Calculated properties

WMoS4, sheet, on the lattice of WMoSe4 / PBE / VBM depth below vacuum: 5.6 eV
PbPtSe4, free-standing 2D crystal / HSE06 / VBM depth below vacuum: 5.9 eV
SnSiCS, free-standing 2D crystal / PBEsol (remark: doubtful) / VBM depth below vacuum: 4.3 eV
InI, sheet / HSE06@PBE / VBM depth below vacuum: 5.3 eV
ordered AlSe0.5S0.5, free-standing 2D crystal / r2SCAN / VBM depth below vacuum: 5.4 eV
SnS (tin monosulfide), free-standing 2D crystal / HSE06 / VBM depth below vacuum: 4.7 eV
WSeS (tungsten sulfoselenide), free-standing 2D crystal / PBEsol+SOC (remark: doubtful) / VBM depth below vacuum: 5.1 eV
CoNiBr4, free-standing 2D crystal, biaxially strained in plane by +2.25% / HSE06 / VBM depth below vacuum: 7.6 eV